{"compound": "Hf5Rh4Cu", "space_group": "P4/mmm", "system": "(110) surface, 4.6 Å film", "method": "HISS", "remark": "doubtful", "average DOS within approximately ±0.2 eV of the Fermi level [states/eV per atom]": 0.555}
{"compound": "strontium iodide (SrI2)", "space_group": "Pbca", "system": "(010) slab, slab thickness = 7.6 Å", "method": "GGA-PBEsol", "conduction band minimum below the vacuum level [eV]": 2.85}
{"compound": "AgAuMn(110) surface", "space_group": "I4mm", "system": "slab thickness = 7.1 Å", "method": "GGA-PBEsol", "specific surface energy [J m-2]": 1.24}
{"compound": "Y2PTe", "space_group": "P6_3/mmc", "method": "GGA-PBEsol", "lowest zone-center optical phonon frequency (negative if imaginary) [cm-1]": 78.26}
{"compound": "Ba2EuNbO6", "space_group": "I4/m", "method": "GGA-PBEsol", "average DOS within approximately ±0.4 eV of the Fermi level [states/eV per atom]": 0.657, "spin polarisation in the vicinity of the Fermi level [%]": 100, "maximum local spin moment [Bohr magnetons]": 6.004}
{"compound": "Mg2Si", "space_group": "Pnma", "system": "As substituting for Si, 1 in 16", "method": "r²SCAN", "unit-cell edge length a [angstrom]": 7.016, "b-axis length [angstrom]": 4.197, "lattice parameter c [angstrom]": 7.981, "mean distance between the dopant and its 9 nearest neighbours [angstrom]": 2.900, "relative change in volume per atom [%]": 0.190}
{"compound": "RuNb3", "space_group": "P4/mmm", "method": "MS-PBEl", "average DOS within approximately ±0.4 eV of the Fermi level [states/eV per atom]": 0.594}
{"compound": "LaRuSn", "space_group": "C2/m", "system": "neutral Ru vacancy, 36-atom cell, from the pure elements", "method": "rev-vdW-DF2", "remark": "doubtful: it includes the strain energy of another functional's geometry", "defect formation enthalpy ΔHf [eV]": -0.21}
{"compound": "CoMn2Ge", "space_group": "F-43m", "system": "substitutional bismuth impurity at the cobalt site, on 1 of 8 sublattice sites", "method": "MACE-MPA-0 (machine-learned potential)", "energy of substitution [eV]": 4.73}
{"compound": "Fe4Mn3", "space_group": "R3", "system": "substitutional aluminum impurity at the iron site (site 2 of 2), on 1 of 20 sublattice sites", "method": "r²SCAN", "remark": "doubtful: the cells may be in different spin or electronic states, so their differences needn't come from the stated change", "average DOS within approximately ±0.4 eV of the Fermi level [states/eV per atom]": 0.778, "spin polarisation in the vicinity of the Fermi level [%]": -22.94, "net μ_spin per cell [Bohr magnetons]": 56.62, "maximum local spin moment [Bohr magnetons]": 3.755}
{"compound": "TiDyGe", "system": "(001)-oriented slab, thickness ~8 Å, Sc replacing the outermost Dy atoms", "method": "rev-vdW-DF2+U", "net magnetization [Bohr magnetons per atom]": 0.00}
{"compound": "RuMo3C2N2", "space_group": "P-3m1", "method": "SCAN+rVV10", "average DOS within approximately ±0.4 eV of the Fermi level [states/eV per atom]": 0.529}